Calculated properties

We ran DFT-r2SCAN on an O atom (of a hydroxyl; neighbours Zn at 1.99 Å (which has 4 O), In at 2.32 Å (6 O); H at 0.962 Å; 0.96 Å from the defect) at interstitial H (charge -1; as a hydroxyl; nearest metals Zn at 2.5 Å, Ga at 2.7 Å, Ga at 2.8 Å, Zn at 2.8 Å and In at 2.9 Å) in InGaZnO4 quenched into the amorphous state at 3 K ps⁻¹ (remark: such values missed their lab check; a learned potential made the glass; metals trap two of the electrons, and in HSE06 such forms are almost never as stable as charge +1) and found that its ¹⁷O quadrupolar coupling constant C_Q is -7.00 MHz and its ηQ is 0.29.